When the (110) ordered Sn0.25Si0.25Ge0.5 surface in I-42d, tetragonal (hydrogen-terminated film, 8.4 Å thick) is calculated with DFT (LDA), the surface energy relative to the bulk and H2 molecules is 0.172 J/m².

We ran PET-OMAD-S (machine-learned potential) on a P-on-Se substitution (PSe) (site 1 of 5) in TeSe5 in P1, triclinic (1 out of 25) (remark: doubtful: it relaxed to a cell whose proportions differ from the given one's by over 8%) and found that its substitution energy is 0.31 eV.

We ran RPBE on a S-on-N substitution (SN) in w-BN (1 out of 18) (remark: doubtful: it includes the strain energy of another functional's geometry) and found that its substitution energy is 8.17 eV.

We ran optB86b-vdW on a free-standing 2D crystal of CaH2O2 in P-3m1, trigonal (4-layer slab) and found that its computed smallest direct gap is 3.392 eV.

We ran MACE-MPA-0 (machine-learned potential) on the (110) surface of zinc-blende SiGe in F-43m (4.0 Å film, hydrogen-capped) and found that its surface energy relative to the bulk and H2 molecules is 0.119 J/m².

We ran HSE06@PBE on a free-standing 2D crystal of MoSeTe in R3m, rhombohedral (2-layer slab) and found that its computed band gap is 1.20 eV.

When the (100) α-LiSiNO surface (5.2 Å thick film) is calculated with rev-vdW-DF2, the electron affinity is 2.66 eV.

When AlB5O in C2/m, monoclinic is calculated with MACE-MPA-0 (machine-learned potential), the transverse speed of sound in a polycrystal is 5.560 km/s and the elastic Debye temperature is 904.0 K.

Measurements on ZnTe (F-43m) find a surface energy of 0.56 J/m² ((110) face, fracture energy, fracture experiments). When the (11-20) hexagonal ZnTe surface in P6_3mc, hexagonal (8.7 Å thick film) is calculated with DFT-PBE, the surface energy is 0.20 J/m2.

We ran DFT-PBE on a neutral H vacancy (site 2 of 3) in CsLiH4SO5 in Cm (24-atom cell) and found that its net spin moment of the cell is 1 μB and its largest spin moment on one atom is 0.230 μB.

When ordered W0.5Mo0.5S0.75Se1.25 in P3m1, trigonal is calculated with GFN1-xTB (tight binding), the computed widest gap near the Fermi level is 0.731 eV and the computed gap between filled and empty levels is 0.731 eV.

We ran MACE-MPA-0 (machine-learned potential) on a neutral Sn-on-S antisite defect (SnS) (site 3 of 4) in SnMo3S8 in P-6m2, hexagonal (36-atom cell, chemical potentials of the pure elements) (remark: doubtful: it includes the strain energy of another functional's geometry) and found that its defect formation energy is 2.46 eV.